Simulation summary

NHNH* → NHN* + H* on Mo(111)
functional: rev-vdW-DF2
remark: this method missed its lab check
Ea from the adsorbed reactant: 0.65 eV
transition-state level on the energy profile, with the gas-phase reactant as zero: -2.38 eV

reaction Ir(EtCp)(cod)* → Ir(cyclo[C(CHCH3)CHCHCHCH])(cod)* + H* on Ir(111) precovered with 3.7 NH per nm², 1.61 nm² cell, cod: 1,5-cyclooctadiene
functional: optB88-vdW//rev-vdW-DF2
remark: the same calculation in rev-vdW-DF2 missed its lab check on clean surfaces' barriers; the search may have missed a lower arrangement of the layer
Ea from the adsorbed reactant: 1.19 eV

elementary step Ta(CH3O)3(NH3)* → Ta(CH3OH)(CH3O)2(NH2)* on the N termination of ε-TaN(10-11)
functional: r2SCAN+rVV10//rev-vdW-DF2
remark: the same calculation in rev-vdW-DF2 missed its lab check; the barrier may be too low, as DFT didn't follow the whole path
Ea from the adsorbed reactant: 1.35 eV

reaction AlH(EtCp)* → Al(EtCp)* + H* on Al/Co-terminated CoAl(110)
functional: optB88-vdW//rev-vdW-DF2
remark: the same calculation in rev-vdW-DF2 missed its lab check
Ea from the adsorbed reactant: 0.03 eV

reaction Ru(tmm)(CO)3* → Ru(tmm)(CO)2* + CO* on Ru(0001) precovered with 10.1 O per nm², 1.59 nm² cell, tmm: trimethylenemethane
functional: r2SCAN+rVV10//rev-vdW-DF2
remark: the same calculation in rev-vdW-DF2 missed its lab check on clean surfaces' barriers
Ea from the adsorbed reactant: 0.21 eV
transition-state level on the energy profile, with the gas-phase reactant as zero: -1.83 eV

reaction AlH2(N(CH3)2)* → AlH(N(CH3)2)* + H* on Al-terminated γ-TiAl(110)
functional: r2SCAN+rVV10//rev-vdW-DF2
remark: the same calculation in rev-vdW-DF2 missed its lab check; the saddle is mainly another motion than the bond's breaking; the slab's lower magnetic state isn't used
Ea from the adsorbed reactant: 0.14 eV
transition-state level on the energy profile, with the gas-phase reactant as zero: -2.41 eV

CCHCHC* → CCHCC* + H* on W(110)
functional: optB88-vdW//rev-vdW-DF2
remark: the same calculation in rev-vdW-DF2 missed its lab check
Ea from the adsorbed reactant: 1.07 eV

dissociation step *Al(CH3)Cl → *AlCl + *CH3 on the (111) facet of Ni
functional: rev-vdW-DF2
remark: this method missed its lab check
Ea from the adsorbed reactant: 0.35 eV

Ti(CH3)(NH)Cl3* dissociation into Ti(CH3)Cl3* and NH* on the N/Ti-terminated TiN(100) surface
functional: RPBE//rev-vdW-DF2
remark: the barrier may be too low, as DFT didn't follow the whole path
Ea from the adsorbed reactant: 2.05 eV

CH2CHCH2* → CH2CHCH* + H* on Co/Si-terminated CoSi(100)
functional: optB88-vdW//rev-vdW-DF2
remark: the same calculation in rev-vdW-DF2 missed its lab check; the barrier may be too low, as DFT didn't follow the whole path
Ea from the adsorbed reactant: 1.29 eV

the reaction CH3CHC* → CH2CHC* + H* on Mo/N-terminated β-Mo2N(001)
functional: r2SCAN+rVV10//rev-vdW-DF2
remark: the same calculation in rev-vdW-DF2 missed its lab check
Ea from the adsorbed reactant: 0.81 eV

reaction Al(dmap)Cl2* → Al(dmap)Cl* + Cl* on Al-terminated θ-CuAl2(001), dmap: 1-dimethylamino-2-propoxide
functional: RPBE//rev-vdW-DF2
Ea from the adsorbed reactant: 0.24 eV
transition-state level on the energy profile, with the gas-phase reactant as zero: -0.23 eV

the reaction cyclo[CCCHCHCHCH]* → CCHCHCHCHC* on Ru/Si-terminated CsCl-type RuSi(110)
functional: rev-vdW-DF2
remark: this method missed its lab check
Ea from the adsorbed reactant: 1.14 eV

dissociation of adsorbed CCCCC into adsorbed CCCC and adsorbed C on the Si-terminated (112) surface of tetragonal MoSi2
functional: rev-vdW-DF2
remark: this method missed its lab check; the surface itself rearranges
Ea from the adsorbed reactant: 1.92 eV

surface reaction SiBr2_ad → SiBr_ad + Br_ad on Si-precovered, Si-terminated C54-TiSi2(111) (17.6 Si_ad nm⁻²), 1.36 nm² cell
functional: optB88-vdW//rev-vdW-DF2
remark: the same calculation in rev-vdW-DF2 missed its lab check on clean surfaces' barriers; the surface itself rearranges; the layer rearranges into a lower form than its reference; the layer has a lower arrangement that the search missed; the barrier may be far too high, as the path may not begin at the reactant's lowest pose; the search may have missed a lower arrangement of the layer
Ea from the adsorbed reactant: 0.69 eV
reverse barrier referenced to the products adsorbed separately: 1.19 eV

reaction Ni(CO)* → Ni* + CO* on Ni-terminated δ-Ni2Si(100) (axes b < a < c)
functional: r2SCAN+rVV10//rev-vdW-DF2
remark: the same calculation in rev-vdW-DF2 missed its lab check
Ea from the adsorbed reactant: 0.45 eV

reaction RhCp(CO)* → Rh(CO)* + (Cp)* on Si-terminated MnP-type RhSi(011) (axes b < a < c)
functional: r2SCAN+rVV10//rev-vdW-DF2
remark: the same calculation in rev-vdW-DF2 missed its lab check; a much lower path may exist; DFT didn't follow the whole path
Ea from the adsorbed reactant: 1.35 eV

cleavage of fluorine from surface-bound AlH(CH3)2F, with AlH(CH3)2 and F both staying adsorbed, on RuAl(100) terminated by aluminum
functional: optB88-vdW//rev-vdW-DF2
remark: the same calculation in rev-vdW-DF2 missed its lab check
Ea from the adsorbed reactant: 0.49 eV

CH3I* → CH3* + I* on Al/Rh-terminated RhAl(110)
functional: r2SCAN+rVV10//rev-vdW-DF2
remark: the same calculation in rev-vdW-DF2 missed its lab check
Ea from the adsorbed reactant: 0.60 eV
transition-state level on the energy profile, with the gas-phase reactant as zero: -0.45 eV

reaction CH3NH2* → CH3NH* + H* on Si-terminated ZrSi2(021) (axes c < a < b)
functional: optB88-vdW//rev-vdW-DF2
remark: the same calculation in rev-vdW-DF2 missed its lab check
Ea from the adsorbed reactant: 0.77 eV
transition-state level on the energy profile, with the gas-phase reactant as zero: -0.33 eV

the reaction CH3CCH3* → CH3CCH2* + H* on Si-terminated tetragonal WSi2(112)
functional: rev-vdW-DF2
remark: this method missed its lab check
Ea from the adsorbed reactant: 0.84 eV

reaction Rh(Cp)* → Rh(cyclo[CCHCHCHCH])* + H* on Rh(211)
functional: RPBE//rev-vdW-DF2
Ea from the adsorbed reactant: 1.06 eV

Al(C2H5)3I* → Al(C2H5)3* + I* on Al/Sc-terminated Al3Sc(111)
functional: rev-vdW-DF2
remark: this method missed its lab check
Ea from the adsorbed reactant: 0.07 eV

the reaction Al(C2H5)3Cl* → Al(C2H5)3* + Cl* on Al-terminated Al3Ti(110)
functional: RPBE//rev-vdW-DF2
remark: only an estimate, as no saddle converged; a reactant or product has no intact minimum; further bonds break past the saddle
Ea from the adsorbed reactant: 0.43 eV